Simulation summary

Calculations on a surface O atom (bonded to 3 Al; 3.8 Å below the adsorbate-free surface's top heavy atom) beside reacted ZnEt2 (split into C2H5Zn (on O) and C2H5 (on Al)) on amorphous Al2O3 with 7.2 OH groups/nm² (coverage 0.45 per nm²) with r2SCAN+rVV10 (remark: one small patch, and a learned potential made the glass; the surface is metastable, as it has a lower form; other products may be lower) yield an O-Al bond length (min) of 1.79 angstrom and a largest bond length d(O–Al) of 1.87 angstrom.